{"formula": "orthorhombic Ni2CoFe4", "sg": "Fmm2", "case": "+2% biaxial strain in the (001) plane", "xc": "PBEsol+DMFT", "largest paramagnetic-state d-shell local moment at long times [μB]": 2.185, "largest instantaneous d-electron local moment [μB]": 2.546}
{"formula": "CrAs2S4", "sg": "P-1", "xc": "PBEsol+DMFT", "largest paramagnetic-state d-shell local moment at long times [μB]": 3.677, "largest instantaneous d-electron local moment [μB]": 3.828}